DFT results

Formula & Space group & Functional & R at λ = 450 nm [%] & R at λ = 550 nm [%] & R at λ = 633 nm [%] & R at λ = 650 nm [%] \\
\hline
SnAu2La2Ge & No. 156 & r2SCAN & 48 & 48 & 56 & 57 \\
Sn2AlCa8 & No. 71 & r2SCAN & 51 & 51 & 52 & 51 \\
BiZnBaF & No. 129 & r2SCAN+rVV10 & 47 & 43 & 38 & 37 \\
NiFeCr4S8 & F-43m & r2SCAN & 31 & 30 & 34 & 34 \\
CsCl-type IrGa & Pm-3m & r2SCAN & 46 & 46 & 48 & 49 \\
Ni9MoSi2 & No. 123 & r2SCAN & 60 & 65 & 67 & 67 \\
EuGdH4 & P4/mmm & r2SCAN & 14 & 15 & 17 & 18 \\
Au2AgBa3 & No. 65 & r2SCAN & 42 & 32 & 33 & 35 \\
Co3ZrHf2 & No. 65 & r2SCAN & 49 & 43 & 44 & 43 \\
Y2Cu2Sn3 & Cmcm & r2SCAN & 53 & 53 & 54 & 54 \\
In2NiFeLa6 & No. 107 & r2SCAN & 54 & 53 & 53 & 53 \\
Zn2Ba2GeSi & No. 99 & r2SCAN & 50 & 52 & 52 & 51 \\
ScMg2Ni & I4/mmm & r2SCAN & 51 & 52 & 52 & 53 \\
Au3Y2Ca & No. 123 & r2SCAN & 28 & 43 & 62 & 65 \\
ScNi4P3 & P4/mmm & r2SCAN & 47 & 45 & 43 & 44 \\
Nb4C2AsS & No. 187 & r2SCAN & 43 & 53 & 58 & 58 \\
ZrTiAl4 & F-43m & r2SCAN & 53 & 57 & 56 & 57 \\
Ga3AgMg & No. 11 & r2SCAN & 76 & 74 & 75 & 75 \\
SnRhNiLaAs & No. 129 & r2SCAN & 47 & 50 & 52 & 52 \\
In6Pd3Sr2 & No. 189 & r2SCAN & 54 & 71 & 71 & 72 \\
RhPd2Sb & No. 216 & r2SCAN & 44 & 52 & 61 & 62 \\
AuPd2Mo & No. 160 & r2SCAN & 56 & 57 & 58 & 60 \\
Pt9Pd2Ti & No. 123 & r2SCAN & 65 & 71 & 73 & 73 \\
RhLaGe & No. 14 & r2SCAN & 46 & 51 & 55 & 56 \\